First-principles data

HfZr₃Sb₂P₂ (space group P3m1, #156), -0.5% biaxial strain in the (10-10) plane
functional: DFT (PBEsol)
cell volume per atom: 20.4 Å3/atom

zinc sulfide (space group P3m1, #156), at 2 GPa
functional: HSE06 hybrid DFT
computed E_g: 3.40 eV
experiment: ZnS (phase not stated) at ambient pressure: band gap 3.68 eV (300 K, direct)